DFT results

Task: estimate the PBEsol result for C1 N1 Nb2 Ti2 (#6) (on the lattice of Hf2Ti2CN).
Answer: N(E) within ~0.2 eV of E_F 0.507 states/eV per atom, direction-averaged Drude plasma frequency 3.193 eV and bulk resistivity × MFP, directional mean 16.73 10⁻¹⁶ Ω m²

Task: estimate the WC result for Cu1 Mo1 Pt1 Ti1 (#47).
Answer: N(E) within ~0.2 eV of E_F 0.775 states/eV per atom and mean Fermi speed 3.811 10⁵ m/s

Q: What does r2SCAN give for Sn3Si2C3 (Fmm2)?
A: The N(E) within ~0.2 eV of E_F is 0.510 states/eV per atom.

Task: estimate the r2SCAN result for Al1 Mo1 Nb1 W1 (#99) (on the lattice of TiNbMoAl).
Answer: N(E) within ~0.2 eV of E_F 0.859 states/eV per atom, mean Fermi speed 2.831 10⁵ m/s, direction-averaged Drude plasma frequency 3.914 eV, ω_p (basal plane) 3.976 eV, bulk resistivity × MFP, directional mean 11.53 10⁻¹⁶ Ω m² and ρλ perpendicular to the c-axis 11.38 10⁻¹⁶ Ω m²